DFT results

We ran r²SCAN+SOC on HfNb$_2$Se$_6$ (C2/m) and found that its D(E) averaged from about 0.2 eV below to about 0.2 eV above E$_F$ is 0.535 states/eV per atom.

We ran HSE06 on WMoGe$_2$ (11$\bar{2}$0) (P$\bar{6}$m2) (slab thickness = 11.1 Å) and found that its D(E) averaged from about 0.2 eV below to about 0.2 eV above E$_F$ is 0.261 states/eV per atom.

We ran HISS on Ti$_4$W (010) (P2$_1$/m) (slab thickness = 6.9 Å) and found that its D(E) averaged from about 0.2 eV below to about 0.2 eV above E$_F$ is 0.774 states/eV per atom.

When YNiSiN (100) (P4/nmm) (slab thickness = 5.4 Å) is calculated with r²SCAN+rVV10 (remark: doubtful), the D(E) averaged from about 0.2 eV below to about 0.2 eV above E$_F$ is 0.488 states/eV per atom.

When ScNb$_2$Si$_2$ (100) (P4/mbm) (slab thickness = 17.1 Å) is calculated with HISS, the D(E) averaged from about 0.2 eV below to about 0.2 eV above E$_F$ is 0.445 states/eV per atom.

We ran LDA on Hf$_2$TiC$_2$ (100) (C2/m) (slab thickness = 9.5 Å) and found that its D(E) averaged from about 0.2 eV below to about 0.2 eV above E$_F$ is 0.648 states/eV per atom.

We ran HSE06 on SrCa3Zn (Cm) and found that its D(E) averaged from about 0.2 eV below to about 0.2 eV above E$_F$ is 0.927 states/eV per atom.

We ran HSE06 on MgZr$_6$Bi$_2$ (10$\bar{1}$0) (P$\bar{6}$2m) (slab thickness = 6.7 Å) and found that its D(E) averaged from about 0.2 eV below to about 0.2 eV above E$_F$ is 0.961 states/eV per atom.

When Ag$_2$In$_3$ (100) (P4/mbm) (slab thickness = 3.7 Å) is calculated with r²SCAN (remark: doubtful), the D(E) averaged from about 0.2 eV below to about 0.2 eV above E$_F$ is 0.420 states/eV per atom.

We ran HSE06 on ScZrGe (001) (P4/nmm) (slab thickness = 7.5 Å) and found that its D(E) averaged from about 0.2 eV below to about 0.2 eV above E$_F$ is 0.312 states/eV per atom.

When Bi$_2$AsSe (R$\bar{3}$m) is calculated with LDA, the D(E) averaged from about 0.2 eV below to about 0.2 eV above E$_F$ is 0.540 states/eV per atom and the mean Fermi velocity ⟨v$_F$⟩ is 9.034 10⁵ m/s.

When the (101) surface of Ti3GaN (P4/mbm) (13.5 Å film) is calculated with HSE06, the D(E) averaged from about 0.2 eV below to about 0.2 eV above E$_F$ is 0.524 states/eV per atom.

We ran PBEsol on a slab model of the (100) surface of Ir$_2$CoNi (thickness ≈ 7 Å, Ru substituted for the outermost Co) and found that its D(E) averaged from about 0.2 eV below to about 0.2 eV above E$_F$ is 1.609 states/eV per atom, its spin polarization ratio near the Fermi energy is -13.86 % and its largest local magnetic moment (spin contribution) is 1.067 Bohr magnetons.

We ran PBEsol on UB$_{12}$ (001) (Fm$\bar{3}$m) (slab thickness = 3.7 Å) and found that its D(E) averaged from about 0.2 eV below to about 0.2 eV above E$_F$ is 0.661 states/eV per atom.

We ran HSE06 on Ni$_3$AsS (010) (Pmc2$_1$) (slab thickness = 12.9 Å) and found that its D(E) averaged from about 0.2 eV below to about 0.2 eV above E$_F$ is 0.529 states/eV per atom.

When a slab model of the (100) surface of SrCu$_2$As$_2$ (≈11-Å-thick layer with the outermost Cu substituted by Pd, indices in the ordered crystal's lattice basis) is calculated with TASK, the D(E) averaged from about 0.2 eV below to about 0.2 eV above E$_F$ is 0.372 states/eV per atom.

We ran r²SCAN+D3(BJ)-ATM on CaYS$_2$ (P6$_3$/mmc) and found that its D(E) averaged from about 0.2 eV below to about 0.2 eV above E$_F$ is 0.333 states/eV per atom.

When a slab model of the (001) surface of MoIr$_2$ (~11 Å thick ({0001} of the parent hexagonal lattice), outermost Ir replaced by Rh) is calculated with r²SCAN, the D(E) averaged from about 0.2 eV below to about 0.2 eV above E$_F$ is 0.935 states/eV per atom.

We ran r²SCAN on Ti$_2$RuRh (110) (Fm$\bar{3}$m) (slab thickness = 6.5 Å) (remark: doubtful) and found that its D(E) averaged from about 0.2 eV below to about 0.2 eV above E$_F$ is 0.676 states/eV per atom.

We ran PBEsol on Sc5Sb4Te (I4/m) and found that its D(E) averaged from about 0.2 eV below to about 0.2 eV above E$_F$ is 0.278 states/eV per atom.

When the (110) surface of C54 TiGe2 (Fddd) (4.3 Å film) is calculated with HSE06, the D(E) averaged from about 0.2 eV below to about 0.2 eV above E$_F$ is 0.195 states/eV per atom.

We ran SOGGA on InAu$_2$SnBi (001) (C2/m) (slab thickness = 8.1 Å) (remark: doubtful: this method may have relaxed the cell to another structure than the given one) and found that its D(E) averaged from about 0.2 eV below to about 0.2 eV above E$_F$ is 0.255 states/eV per atom.

When Y$_4$CTe$_2$ (C2/m) is calculated with BEEF-vdW (remark: doubtful: the average over energy may be far from the value at the Fermi level itself, and can even change the other way), the D(E) averaged from about 0.2 eV below to about 0.2 eV above E$_F$ is 0.652 states/eV per atom.

When RuIr (Pmma) is calculated with HLE17, the D(E) averaged from about 0.2 eV below to about 0.2 eV above E$_F$ is 1.094 states/eV per atom and the mean Fermi velocity ⟨v$_F$⟩ is 4.513 10⁵ m/s.